{"compound": "ordered Sc₂Se₀.₅S₂.₅", "space_group": "C2/m, monoclinic", "system": "F at the S position (FS), 4i Wyckoff site with reduced coordinates (0.34, 0, 0.67)", "method": "DFT-HSE06", "transition level above valence band (+1/0) [eV]": 0.97, "transition level below conduction band (+1/0) [eV]": 0.02}
{"compound": "baddeleyite-type hafnia", "system": "N at an interstitial site adjacent to Sn at the Hf position (Nᵢ–Sn_{Hf})", "method": "DFT-r2SCAN", "transition level above valence band (+3/+2) [eV]": 0.32, "transition level above valence band (+2/+1) [eV]": 1.19, "transition level above valence band (+1/0) [eV]": 1.54, "transition level above valence band (0/-1) [eV]": 1.77, "transition level above valence band (-1/-3) [eV]": 2.99}
{"compound": "ordered Sb₂Se₁.₅S₁.₅", "space_group": "Pmc2₁, orthorhombic", "system": "Sb vacancy (VSb), Wyckoff position 2b at (0.5, 0.42, 0.94)", "method": "r2SCAN+rVV10 with HSE06 band edges", "remark": "further charges may be stable", "transition level above valence band (+1/-3) [eV]": 0.62, "transition level below conduction band (+1/-3) [eV]": 0.87}
{"compound": "Ba3Zr2O7", "space_group": "I4/mmm", "system": "interstitial Zr", "method": "r2SCAN with HSE06 band edges", "remark": "further charges may be stable", "transition level above valence band (+4/+3) [eV]": 4.02, "transition level below conduction band (+4/+3) [eV]": 0.66}